First-principles data

bare W(110), reaction [S]* + Si2Cl6 → Cl* + [S]Si(SiCl3)Cl2* at a full inhibitor layer of butanethiol (bound by BuSH → C4H9* + S* + ½ H2; 2.7 per nm²), 1.48 nm² cell by r2SCAN+rVV10 (remark: not checked against measurements; the separated products may be too high) → reaction energy (from the separated reactants to the separated products) 3.71 eV